Simulation summary

| Formula | Symmetry | System | Functional | Result |
|---|---|---|---|---|
| BaSrW$_{2}$O$_{8}$ | I$\bar{4}$ | - | DD-r²SCANH with spin-orbit coupling | energy by which the lowest direct gap exceeds the band gap with the DD-r2SCANH functional 0.04 eV |
| ε-cobalt monosilicide | - | H interstitial | r²SCAN | binding energy E$_{b}$ of one inserted H atom -1.09 eV; lattice volume expansion due to a single hydrogen interstitial 2.7 Å3; net spin moment change of the simulation cell after inserting one hydrogen atom 0.00 μB |
| CaTi$_{4}$O$_{8}$(223) surface | P$\bar{1}$ | - | r²SCAN+U+rVV10 | γ$_{surf}$ 0.98 J/m² |
| CsSc$_{4}$GeO$_{2}$Te$_{2}$(001) surface | P4/mmm | - | r²SCAN | workfunction 0.90 eV |
| Ti$_{2}$Ge | P$\bar{6}$2m | - | r²SCAN | volume 16.2 Å^3/atom |
| LaCu$_{2}$O$_{4}$ | C2/c | - | r²SCAN+U | G 52 GPa; Young's modulus 141 GPa |
| Mg2OsBr6 | R-3 | - | r²SCAN+rVV10 | net magnetic moment μ 0.00 μB/atom |
| MgSnO3 | P-31c | - | r²SCAN | ε$_{elec}$ from r2SCAN 3.61 |
| Cu$_{3}$CdPd$_{12}$S$_{7}$(10$\bar{1}$1) surface | R3m | - | RPBE | RPBE adsorption energy of H -0.28 eV |
| CaGeO$_{3}$ (calcium metagermanate) | R$\bar{3}$ | - | HSE06 | net magnetic moment μ 0.00 μB/atom |
| Ba6Mo5O20(AsO4) | P-1 | (001) surface, on: anion | r²SCAN | H adsorption energy at an anion site -2.52 eV |
| CuV$_{2}$O$_{6}$ (copper(II) metavanadate) | Cmmm | - | HSE06 | E$_{form}$ -2.01 eV atom⁻¹ |
| (H$_{3}$O)Ti$_{2}$O$_{3}$(HF)F$_{3}$·2H$_{2}$O | P$\bar{1}$ | - | r²SCAN+rVV10 | E$_{form}$ -2.03 eV atom⁻¹ |
| NaSrPdAlS4 | I-4 | - | HSE06 | volume 21.4 Å^3/atom |
| Ni$_{18}$Rh$_{2}$O$_{21}$ | C2/m | - | r²SCAN+U | maximum local moment m$_{max}$ 1.66 μB; volume magnetization μ$_{0M}$ 0.00 T; ferromagnetic stabilization energy relative to the lowest competing magnetic order -92 meV per magnetic atom |
| cubic strontium manganese trioxide | - | neutral O vacancy | r²SCAN | change in net spin moment caused by a single vacancy 0.00 μB |
| LiCu$_{2}$PS$_{4}$ | I$\bar{4}$2m | - | the study of doping limits (r²SCAN, against HSE06's band edges) | p-type doping limit relative to the valence band maximum -0.76 eV; n-type Fermi-level limit below E$_{C}$ 1.37 eV |
| InW$_{2}$N$_{3}$ | P$\bar{6}$m2 | - | r²SCAN+rVV10 | net magnetic moment μ 0.00 μB/atom |
| CaSnF$_{6}$ | R$\bar{3}$ | - | HSE06 | calculated band-gap energy 7.88 eV |
| Al$_{2}$TiO$_{5}$ (aluminium titanate) | Cc | - | r²SCAN | calculated band-gap energy 3.59 eV |
| Cs$_{6}$Ag$_{3}$Ta$_{2}$SbTe$_{12}$ | Cc | - | r²SCAN+rVV10 | E$_{form}$ -0.71 eV atom⁻¹ |
| Pd2CuAg | P63/mmc | - | r²SCAN | E$_{form}$ -0.07 eV atom⁻¹ |
| Sr2Mg2As2Se | R-3m | - | r²SCAN | incompressibility 50 GPa |
| TiWO$_{2}$(PO$_{4}$)$_{2}$ | Pmn2$_{1}$ | - | r²SCAN+U | net magnetic moment μ 0.00 μB/atom |
| α-cobalt sulphate | - | - | r²SCAN+U, Reuss's bound at 300 K | Reuss-averaged bulk modulus at room temperature from r2SCAN with a Hubbard U correction 73.8 GPa |
| GdAg7Mn7InF48 | P1 | - | r²SCAN+U | ρ$_{calc}$ 4.57 g/cm^3 |
| Ti$_{5}$Os$_{4}$ | R$\bar{3}$ | - | r²SCAN | E$_{form}$ -0.72 eV atom⁻¹ |
| HgV$_{2}$O$_{6}$ (mercury(II) metavanadate) | C2/m | - | HSE06 | calculated minimum direct band gap 3.30 eV; calculated band-gap energy (incl. SOC) 3.13 eV |
| BaTi$_{9}$C$_{6}$O$_{6}$ | C2/m | - | r²SCAN | G 87 GPa; Young's modulus 219 GPa |
| YThO$_{3}$I | P4/nmm | - | r²SCAN | dimensionless Fröhlich parameter α (holes) 3.62; Fröhlich polaron binding energy for holes 174.4 meV; ε$_{∞}$ (polaron model input) 4.35; zero-frequency permittivity ε(0) used in polaron modelling 14.2; ⟨ħω_LO⟩ 45 meV |
| K$_{3}$SbH$_{2}$ | P3$_{1}$ | - | r²SCAN+rVV10 | volume 26.2 Å^3/atom |
| hexagonal CsTa7Mo2N10 | P-6m2 | - | r²SCAN+rVV10 | E$_{form}$ -1.08 eV atom⁻¹ |